[r2SCAN meta-GGA] Re5ScB3 in Fmmm: formation enthalpy = -0.3 eV/atom
[r2SCAN meta-GGA] LuPaIr2 in Cm: cell volume per atom = 20 Å³ per atom
[r²SCAN+rVV10] GaCs6Sb3 in P21/m: ρ = 4.73 g/cm^3, decomposition energy (negative if stable) = -59 meV atom⁻¹, E_coh = 2.24 eV/atom
[r²SCAN+rVV10] CsMn4SbP2 in P4mm: current spin polarization along the optimal direction = 75 %, maximum altermagnetic spin splitting = 0.54 eV, mean altermagnetic band splitting = 0.196 eV, energy of the lowest non-altermagnetic order relative to the lowest altermagnetic order = 0.8 meV per magnetic atom
[HSE06 hybrid DFT] Fe4Li2O7 in P21: computed E_gap = 3.5 eV
[HSE06 hybrid DFT] Ge3Mo4S11 in P3: computed minimum direct band gap = 2.24 eV
[r2SCAN meta-GGA] MnLi4Cl6F in I-4m2: formation enthalpy = -2.0 eV/atom
[r²SCAN+rVV10] lead(II) disulfate in P-1: ρ = 4.65 g/cm^3, decomposition energy (negative if stable) = 23 meV atom⁻¹, E_coh = 4.37 eV/atom
[r²SCAN+rVV10] beta-trimagnesium diarsenide: formation enthalpy = -0.8 eV/atom; vs observed: Mg3As2 (cubic, Ia-3): formation enthalpy = -421 kJ/mol
[DFT (PBE)] Cs2AgMoCl6 in Fm-3m: net magnetization = 0.0 μB per atom
[r2SCAN meta-GGA] ThMnCo4 in F-43m: ρ = 9.99 g/cm^3, E_coh = 4.74 eV/atom, density of states at the Fermi level = 1.37 per eV per atom
[r²SCAN+rVV10] cobalt hydroxyfluoride in Pmn21: ρ = 4.46 g/cm^3, decomposition energy (negative if stable) = 0 meV atom⁻¹
[r²SCAN+rVV10] Ra2ZnAs2 in Ibam: net magnetization = 0.0 μB per atom
[r²SCAN+U] CoRb2F6 in Fm-3m: formation enthalpy = -2.5 eV/atom
[r2SCAN meta-GGA] Mn3Cu3GeP2 in P-62m: ρ = 6.60 g/cm^3, E_coh = 3.84 eV/atom, density of states at the Fermi level = 0.275 per eV per atom
[r2SCAN meta-GGA] SrCaZn4 in Imm2: computed E_gap = 0.0 eV
[DFT (PBE)] Ti2HoB6 in P6/mmm: formation enthalpy = -0.9 eV/atom
[r²SCAN+U] ZrCrNaF7 in Cmcm (remark: the magnetic order is undecided): maximum local magnetic moment = 3.12 μ_B, spontaneous magnetization = 0.00 T, energy gain of the FM state over the most stable alternative spin configuration = 0.0 meV per magnetic atom
[r²SCAN+rVV10] kieserite-type MgSeO4·H2O: ρ = 3.25 g/cm^3, decomposition energy (negative if stable) = -21 meV atom⁻¹, E_coh = 4.07 eV/atom
[r²SCAN+rVV10] Bi2Y4Te3 in P-3m1: formation enthalpy = -1.4 eV/atom
[r²SCAN+U] VCrAlO4 in Imma: formation enthalpy = -2.7 eV/atom
[r²SCAN+U] NiMo2O6 in C2/m: ρ = 5.32 g/cm^3, decomposition energy (negative if stable) = 136 meV atom⁻¹
[r2SCAN meta-GGA] CuAgCs2F5 in I4mm: net magnetization = 0.0 μB per atom
[HSE06 hybrid DFT] PtCaBa in Pnma: computed E_gap = 0.0 eV